First-principles data

InAl3S4 (P63mc) by rev-vdW-DF2 => energy of formation -0.89 eV/atom
FePdS2 (P-6m2) by LDA (remark: doubtful) => volume 14.2 Å³/atom
Pb2Cd2SnSe5 (R-3m), R-3m order with 25% unlike pairs by HSE06 => calculated band gap 0.84 eV
Fe3Co2Ni7 (C2), -2% biaxial strain in the (001) plane by HSE06 => net moment 1.54 μB/atom
ZrSeTe (P21/m) by MS2 (remark: doubtful: it includes the strain energy of another functional's geometry) => energy relative to the P1 structure 0.17 meV/atom
Cs2LiRhF6 (Fm-3m) by PBEsol => median energy of the optical transitions 11.57 eV, shear modulus (Hill average) 9.49 GPa, Young's modulus (Hill average) 26.50 GPa, elastic constant C11 42.92 GPa, elastic constant C12 42.40 GPa
KGaBr6 (P1) by LDA => calculated smallest direct gap 2.070 eV
NbRu2Zn (Fm-3m) by HSE06 => energy of formation -0.43 eV/atom
CdZn3SiO6 (R3m) by PBEsol => volume 11.4 Å³/atom
ordered TiP0.5Sb0.5 (P63/mmc) by PBEsol => volume 17.5 Å³/atom
Ga4Al3P4As3 (Imm2) by r2SCAN => energy of formation -0.58 eV/atom
PtAg3Au3In5 (P3m1) by r2SCAN => density 10.75 g/cm³, mean distance to the nearest neighbour 2.844 Å, mean distance from the Pt site to its 15 nearest neighbours 3.232 Å
AuIn (Pnma), +2.4% uniaxial strain along [100] by PBEsol => density of states within about 0.2 eV of the Fermi level 0.301 states/eV per atom, uniaxial stress, positive in tension 1.073 GPa
Li3UO4 (I4/mmm) by PBEsol => largest spin moment on one atom 0.782 μB
Ti4VSe8 (C2/m) by PBEsol => volume 19.5 Å³/atom
PtCo4Pd (P3m1), on the lattice of FeCo4Pd by SCAN+rVV10 => density of states within about 0.2 eV of the Fermi level 0.633 states/eV per atom, spin polarisation near the Fermi level -55.87 %, largest spin moment on one atom 1.950 μB